DFT results

| compound | symmetry | case | method | remark | result |
|---|---|---|---|---|---|
| polar o-phase (Pca21) ZrO2 (111) film with 5 layers of metal ions and vacuum on both sides | - | polar axis c, 1×2 cell, with 3 × (F⁻ added on the positive face and O replaced by F on the negative face) per 92 Å² cell | r²SCAN+rVV10 | not checked against measurements | relative change in interlayer spacing from the bulk value for cation layers 1 and 2 (layer 1 at the positive face of the polarisation) -1.0 %; relative change in interlayer spacing from the bulk value for cation layers 2 and 3 (layer 1 at the positive face of the polarisation) -1.3 %; relative change in interlayer spacing from the bulk value for cation layers 3 and 4 (layer 1 at the positive face of the polarisation) -0.4 %; relative change in interlayer spacing from the bulk value for cation layers 4 and 5 (layer 1 at the positive face of the polarisation) -0.4 % |
| monoclinic P21/c Hf0.5Zr0.5O2 with 6.25% cation-site Y doping and 1.56% of O sites vacant for charge compensation | - | clamped to the polar phase's (001) plane at +3% biaxial strain, in its own lowest orientation, one quasi-random Hf15Zr15Y2O63 cell | r2SCAN | not checked against measurements | calculated bandgap energy (counting any defect levels) 4.23 eV |
| titanium (Ti) | P63/mmc, #194 | randomly distributed N interstitials, 6.2 per 100 lattice sites | PBEsol | - | crystal density 4.76 g/cc; volumetric strain with respect to the ideal crystal with an equal number of sites (error bar of at least 0.5 percentage points) 1.7 % |
| Ru(0001) (clean surface) | - | reaction [CH3O3S]* + HfCl4 → Cl* + [CH3O3S]HfCl3* at a full inhibitor layer of methanesulfonic acid (bound by MeSO3H → CH3SO3* + ½ H2; 5.7 per nm²), less one molecule per cell,, 1.57 nm² cell, gas at 10 Pa | transition-state theory on rev-vdW-DF2//r²SCAN+rVV10 | not checked against measurements; from a constrained structure, not a true saddle; the product can fall back, so it assumes a further step that takes 1 s; the top may be a constrained point on the way into the layer; with estimated vibrations | log10 of net reaction events per site per second at 150 °C, disregarding competing reactions 0.0; log10 of net reaction events per site per second at 250 °C, disregarding competing reactions 1.5; log10 of net reaction events per site per second at 350 °C, disregarding competing reactions 1.1 |
| ordered Hf0.5Zr0.5O2 | Pc, #7 | W_Hf center, net spin 1 μB at charge -3 and 0 μB at charge -4 | DD-r²SCAN + one-dimensional multiphonon theory with HSE06 coupling | the repulsion is overstated; such values missed their lab check badly, and real capture can be far faster | σn (direct multiphonon, 300 K, q = -3) 1.6e-20 cm² |
| underdense amorphous InGaZnO4 of density 5.24 g/cm³ | - | O atom (neighbours Zn at 2.06 Å (which has 3 O), In at 2.13 Å (5 O), In at 2.15 Å (6 O), In at 2.19 Å (5 O); 3.25 Å from the defect) at interstitial H (charge -1; as H on metal; nearest metals Zn at 1.6 Å, Zn at 1.7 Å, In at 3.3 Å, Zn at 3.4 Å and Zn at 3.4 Å) | HSE06 on r²SCAN geometries | such values missed their lab check; a learned potential made the glass; usually not the lowest form at this charge | ¹⁷O C_Q 3.21 MHz; electric-field-gradient (EFG) asymmetry η 0.64 |
| bixbyite indium(III) oxide | Ia-3, #206 | Pd_In center, on the 8a site with 6 O neighbours at a mean 2.18 Å, with the pure elements as reservoirs | r²SCAN with HSE06 band edges | not checked against measurements | E_form (EF at midgap) 2.73 eV; ground-state defect charge for EF − EV = Eg/2 1 e |
| bcc Mo(110) / 9 atomic planes of O-terminated monoclinic MoO2(010) / hcp Ru(0001) junction | - | listed from the bottom up, matched at 23:6:27 surface cells, strained by up to 4%, each crystal's close-packed rows turned from the last one's by 5° then 24° | LDA + Landauer transport | the same calculation in r2SCAN missed its lab check on sharp joins of pure metals; an idealized interface; a layer is distorted or partly rebuilt; its magnetic state is unsure; may not be converged; a lower structure may exist | AR_↑ 6.66 fΩ m²; spin-down specific resistance 6.66 fΩ m² |
| Ir(hfac) adsorbed on Ir(111) | - | hfac: hexafluoroacetylacetonate | rev-vdW-DF2 | this method missed its lab check | ΔEf (vs. Ir(s), H2O(g), CH4(g), HF(g), H2(g)) 9.93 eV |
| reaction SiH2N(C(CH3)(NCH(CH3)2))(CH(CH3)2)* → SiHN(C(CH3)(NCH(CH3)2))(CH(CH3)2)* + H* on Ni/Si-terminated NiSi(010) (axes b < a < c) | - | - | rev-vdW-DF2 | not checked against measurements | reaction energy relative to isolated adsorbed species, without coadsorbate interactions -0.05 eV |
| amorphous ternary oxide containing indium and zinc in a mole ratio of 1 to 1 | - | O atom (bonded to 2 In and 2 Zn; 3.74 Å from the defect) at interstitial H (charge -1; as a hydroxyl; nearest metals In at 2.6 Å, In at 2.7 Å, In at 2.7 Å, Zn at 2.9 Å and Zn at 3.1 Å) | r2SCAN | such values missed their lab check; a learned potential made the glass; metals trap two of the electrons, and in HSE06 such forms are almost never as stable as charge +1; includes a lasting rearrangement of the glass | ¹⁷O C_Q 2.14 MHz; electric-field-gradient (EFG) asymmetry η 0.39 |
| Ru2Si | Pnma, #62 | unsupported (100) film with a thickness of 0.44 nm, made, 10 atomic layers, both faces Ru-terminated and cut 0.18 Å above the next Si layer, 300 K, current along [010] | RPBE on rescaled r²SCAN geometries | not checked against measurements; functionals differ widely on its moments | ballistic conductance per unit width G/W 4.92 G₀/nm; ballistic Landauer conductance per cross-sectional area G/A 0.859 ×10¹⁵ S/m²; ballistic conductance per unit area normalised by its bulk value 1.16; CRTA conductivity divided by the bulk value at identical τ 0.893; relative contribution of the majority spin channel to the total ballistic conductance 46 % |
| decomposition of adsorbed Al(CH3)2F to adsorbed Al(CH3)F and adsorbed CH3 on the Mo(321) surface | - | - | harmonic transition-state theory on rev-vdW-DF2 | this method missed its lab check on barriers | 200 °C forward rate constant, log10(k/s⁻¹) 12.8; 300 °C forward rate constant, log10(k/s⁻¹) 13.0; 400 °C forward rate constant, log10(k/s⁻¹) 13.1; log10(k_rev/s⁻¹) at 300 °C, per site at unit coverages 6.3; log₁₀ of the surface reaction probability per collision from the gas phase at 300 °C 0.0 |
| a-InGaZnO (In:Ga:Zn = 2:1:1) | - | Ga atom (bonded to 4 O; 2.80 Å from the defect) at interstitial H (charge -1; as H on metal; nearest metals In at 1.8 Å, In at 1.9 Å, Ga at 2.8 Å, In at 3.4 Å and Ga at 3.5 Å) | r2SCAN | not checked against measurements; a learned potential made the glass; usually not the lowest form at this charge; without the cell's charged background, about 0.2 eV higher per unit of positive charge; with the core hole its sign may differ | initial-state ΔBE(Ga 1s) vs. the Ga mean in the defect-free film -0.19 eV; initial-state ΔBE(Ga 1s) vs. the same atom without the defect 0.03 eV |
| Cl-covered Al(111) at a coverage of 1.2 Cl atoms/nm², starting from the clean surface | - | removal of one surface atom as AlCl(g), 0.83 nm² cell | RPBE//r²SCAN+rVV10 | not checked against measurements; an upper bound | removal energy at the easiest site found, with any ligands taken from the surface 1.88 eV |
| SiHI3 adsorbed on Si-terminated Mo5Si3(110) | - | - | detailed balance with unit sticking on rev-vdW-DF2 | this method missed its lab check on binding energies | log10(k_des/s⁻¹) at 200 °C 8.5; log10(k_des/s⁻¹) at 300 °C 9.9; log10(k_des/s⁻¹) at 400 °C 10.9 |
| the reaction CH3CH2CH2C* → CH3CH2CHC* + H* on Rh(111) | - | - | harmonic transition-state theory on rev-vdW-DF2 | this method missed its lab check on barriers | 200 °C forward rate constant, log10(k/s⁻¹) 6.7; 300 °C forward rate constant, log10(k/s⁻¹) 7.8; 400 °C forward rate constant, log10(k/s⁻¹) 8.6; log10(k_rev/s⁻¹) at 300 °C, per site at unit coverages 7.1 |
| silicon (Si) | Fd-3m, #227 | under a constant hydrostatic pressure of 8 GPa, in tension along [100], other stresses relaxed, stress and strain counted from the hydrostatic state | HSE06 on r²SCAN geometries | past the first instability in r2SCAN; on a coarse k-mesh that may miss the band edges | Eg at σ_max(r2SCAN) 0.00 eV |
| TS1 for Si–N bond cleavage in Si(OH)3-NHCH3 (SiCN cluster model) by aqueous OH⁻ | - | 3 further explicit waters, etchant at 1 mol/L, associative path; at this point: Si-O forms and H transfer | ωB97M-V/SMD//B3LYP-D4 | - | Wiberg index of the scissile Si–N bond to the leaving group 0.73; intrinsic atomic orbital (IAO) charge on the Si center 1.85 e; IAO-derived partial atomic charge on the N being displaced -0.86 e; bond order (Wiberg) of the nascent Si–O bond 0.19 |
| gaseous Sn(N(CH3)2)4 | - | - | ωB97X-D3(BJ) | - | μ 0.01 D |
| Si–H bond cleavage in the silicon cluster model SiH(SiH3)2-H by H2F3⁻ in aqueous solution | - | 3 further explicit waters, etchant at 1 mol/L, associative path | LC-ωPBE-D3(BJ)/SMD//B3LYP-D4 | this method missed its lab check | relative Gibbs energy of the pre-reactive complex (25 °C, separated reactants as zero) 28.3 kJ/mol; free energy of TS1 with respect to the isolated reactants at 25 °C (Si–F formation with 2 H transfers) 75.8 kJ/mol; ΔGIM relative to the sum of the isolated reactants (adduct intermediate, T = 25 °C) 74.3 kJ/mol; free energy of the second transition state (Si–H bond breaking with 2 hydrogen transfers) with respect to the isolated reactants at 25 °C 83.5 kJ/mol; Gibbs energy ΔG of the post-reactive complex relative to the reactants at infinite separation (25 °C) -29.9 kJ/mol |
| reaction Rh(acac)(CO)2(g) + 1/2 [AlCl3]2(g) + 2 H2(g) → RhAl(s) + CH3CCC(CH3)O(g) + 2 CO(g) + 3 HCl(g) + H2O(g) | - | acac: acetylacetonate | RPBE//rev-vdW-DF2 | this method missed its lab check, putting depositions too far uphill | electronic energy of reaction 4.14 eV; ΔG_rxn (200 °C, each gas at 1 bar) 1.28 eV; ΔG_rxn (300 °C, each gas at 1 bar) 0.72 eV; ΔG_rxn (400 °C, each gas at 1 bar) 0.16 eV |
| ZrO2 in the polar orthorhombic phase (space group Pca2_1, No. 29) with uncompensated V_O on 3.12% of O sites | - | (111) film at -2% biaxial strain, Zr32O62 cell, single domain, axis 1 the long one and 3 along the polarization as counted from fluorite | r²SCAN+rVV10 | not checked against measurements | piezoelectric stress constant e33 -2.70 C/m2; piezoelectric stress constant e31 -1.20 C/m2; piezoelectric stress constant e32 -2.04 C/m2; piezoelectric stress constant e15 -0.13 C/m2; piezoelectric stress constant e24 0.73 C/m2 |
| the asymmetric 35.4° grain boundary (1 -4 1)/(-11 -4 5) (Σ27) in bcc Ta | - | - | r²SCAN + Landauer transport | this method missed its lab check | RA 0.872 fΩ m²; mean electron reflection probability for incidence from the (1 -4 1) grain 60.6 %; mean electron reflection probability for incidence from the (-11 -4 5) grain 60.1 %; Landauer conductance per unit cross-sectional area 0.6922 ×10¹⁵ S/m² |